When tetragonal Mn₆IrPtN₂ (space group P4/mmm, #123) is calculated with DFT-LDA (remark: doubtful: it includes the strain energy of another functional's geometry), the formation energy is -0.28 eV per atom.

When WSn2S6 (space group P-3m1) is calculated with DFT (PBE) (remark: doubtful: it includes the strain energy of another functional's geometry), the formation energy is -0.31 eV per atom.